Calculated properties

[DFT-HSE06] rhombohedral CsBiS₂ (R3̄m): computed E_gap = 1.94 eV; vs experimental value: CsBiS2 (γ): band gap = 1.1 eV
[BLYP] tetragonal gallium(III) arsenate (GaAsO₄) (I4̄): conduction-band effective mass = 0.65 m₀
[DFT-HSE06] tetragonal Ba₂ScAgO₄ (P4/mmm): average volume per atom = 17.9 Å3/atom
[TASK] tetragonal FrNa₂AsSe₄ (I4̄2m) (remark: doubtful): hole effective mass (harmonic mean over directions) = 1.990 m₀
[MACE-MPA-0 (machine-learned potential)] tetragonal K₅AgO₂Te (P4/mmm): average volume per atom = 31.0 Å3/atom
[DFT-HSE06] CsNO2 (C2): lowest q = 0 optical phonon frequency ν_opt (minus sign if imaginary) = 53.75 cm^-1
[rVV10] rhombohedral BaSr₂I₆ (R3̄m): lowest q = 0 optical phonon frequency ν_opt (minus sign if imaginary) = 17.49 cm^-1
[BEEF-vdW] BeMgZn2S4 (P-42m): conduction-band effective mass = 0.24 m₀
[DFT-r2SCAN] cubic WPtCuZn (F4̄3m): average volume per atom = 14.2 Å3/atom
[DFT (LDA)] trigonal CaNi₂AgZn₂ (P3̄m1): electronic DOS in a window of about ±0.2 eV centered on the Fermi energy = 0.502 states/eV per atom
[DFT-PBEsol] tetragonal MgCuGa (I4mm): electronic DOS in a window of about ±0.2 eV centered on the Fermi energy = 0.299 states/eV per atom, Fermi velocity averaged over the Fermi surface = 10.31 10⁵ m/s, direction-averaged Drude plasma frequency = 7.941 eV, Drude ħω_p (ab-plane component) = 7.990 eV, bare c-axis plasma frequency ω_p,c = 7.843 eV, directionally averaged resistivity–mean free path product = 9.175 10⁻¹⁶ Ω m²
[DFT-PBEsol] orthorhombic Ta₅W₃ (Cmmm): average volume per atom = 16.8 Å3/atom
[SevenNet-0 (machine-learned potential)] LaCrSi2 (Cmcm) (remark: not the ground state): bulk modulus B_0 = 91 GPa
[SCAN] TiNbRu3Ag (Amm2): electronic DOS in a window of about ±0.2 eV centered on the Fermi energy = 0.571 states/eV per atom
[rSCAN] Ge3Si7 (R3m): conduction-band effective mass = 0.26 m₀
[PBEsol+SOC] cubic Gd₃ScO (Pm3̄m), -2.4% biaxial strain parallel to (001) (remark: not the ground state): electronic DOS in a window of about ±0.2 eV centered on the Fermi energy = 1.012 states/eV per atom, highest spin moment of any atom = 6.820 Bohr magnetons, max. abs. orbital moment on a single atom = 0.058 Bohr magnetons